Er4Sb3 [I-43d]
functional: r2SCAN+rVV10, at 300 K with vibrations
phonon-corrected volume V at 300 K from the r2SCAN meta-GGA: 26.59 Å³/atom

MnCo6Al5 [Cmmm]
functional: r2SCAN, at 300 K with vibrations
phonon-corrected volume V at 300 K from the r2SCAN meta-GGA: 11.56 Å³/atom

MgNi3P2 [C2/m]
functional: r2SCAN, at 300 K with vibrations
phonon-corrected volume V at 300 K from the r2SCAN meta-GGA: 12.64 Å³/atom

Sc2SbTe [P63/mmc]
functional: r2SCAN+rVV10, at 300 K with vibrations
phonon-corrected volume V at 300 K from the r2SCAN meta-GGA: 25.52 Å³/atom